First-principles data

[r2SCAN+rVV10] SrCa2ZnN (P4/mmm): perceptual lightness L* = 58, CIE a* = 1, CIE b* = -14, chroma C* = 14
[r2SCAN] TiVMnFe (P4mm, no. 99): perceptual lightness L* = 76, CIE a* = 0.00, CIE b* = 0.00, chroma C* = 0.00
[r2SCAN] Sr3Pd3Cu2 (Cmcm, no. 63): perceptual lightness L* = 73, CIE a* = 2, CIE b* = 4, chroma C* = 4
[r2SCAN] VPdAl2 (P4/mmm): perceptual lightness L* = 80, CIE a* = -2, CIE b* = 2, chroma C* = 3
[r2SCAN] LaYAlGe (Amm2, no. 38): perceptual lightness L* = 73, CIE a* = 1, CIE b* = -3, chroma C* = 3
[r2SCAN] LaYInAl (F-43m, no. 216): perceptual lightness L* = 82, CIE a* = 2, CIE b* = -2, chroma C* = 2
[r2SCAN] W2Ru3Ga (P4/mmm, no. 123): perceptual lightness L* = 82, CIE a* = -1, CIE b* = 2, chroma C* = 2
[r2SCAN] LaZn2Al6 (P4/mmm, no. 123): perceptual lightness L* = 90, CIE a* = -1, CIE b* = 0.00, chroma C* = 1
[r2SCAN] Ti3Mo (Fm-3m, no. 225): perceptual lightness L* = 77, CIE a* = -1, CIE b* = 3, chroma C* = 3
[r2SCAN] MgTaPd14 (P4/mmm, no. 123): perceptual lightness L* = 84, CIE a* = 1, CIE b* = 2, chroma C* = 2
[r2SCAN+rVV10] Ca2LaSe3 (Immm, no. 71): perceptual lightness L* = 35, CIE a* = 5, CIE b* = -13, chroma C* = 14
[r2SCAN] TiNiGe2 (P4/nmm): perceptual lightness L* = 80, CIE a* = -4, CIE b* = 3, chroma C* = 5
[r2SCAN] CaRhPt (Imma, no. 74): perceptual lightness L* = 84, CIE a* = 2, CIE b* = 4, chroma C* = 4
[r2SCAN] SrPtZn (P4/nmm, no. 129): perceptual lightness L* = 81, CIE a* = 1, CIE b* = 13, chroma C* = 13
[r2SCAN] Zr6GaSn (Pm-3): perceptual lightness L* = 81, CIE a* = 0.00, CIE b* = 4, chroma C* = 4
[r2SCAN+rVV10] La2Se5 (Cmcm, no. 63): perceptual lightness L* = 78, CIE a* = 0.00, CIE b* = 43, chroma C* = 43
[r2SCAN] YRh4ZnAl2 (P4/mmm, no. 123): perceptual lightness L* = 77, CIE a* = -2, CIE b* = 7, chroma C* = 7
[r2SCAN] Ti3PdN (Imma, no. 74): perceptual lightness L* = 76, CIE a* = 3, CIE b* = 2, chroma C* = 3
[r2SCAN] Zr3NbC4 (Cmmm): perceptual lightness L* = 70, CIE a* = -1, CIE b* = -1, chroma C* = 1
[r2SCAN] hafnium indium carbide (Hf2InC) (R3m, no. 160): perceptual lightness L* = 72, CIE a* = 2, CIE b* = 1, chroma C* = 2
[r2SCAN] ScCu2As2 (P-3m1, no. 164): perceptual lightness L* = 65, CIE a* = 8, CIE b* = -6, chroma C* = 10
[r2SCAN] RhIrCuSi (F-43m): perceptual lightness L* = 78, CIE a* = 1, CIE b* = 6, chroma C* = 6
[r2SCAN] Sc2Zn3Al3 (Pmmm): perceptual lightness L* = 80, CIE a* = -3, CIE b* = 2, chroma C* = 3
[r2SCAN] YIr4Si2 (P4_2/mnm, no. 136): perceptual lightness L* = 78, CIE a* = 0.00, CIE b* = -5, chroma C* = 5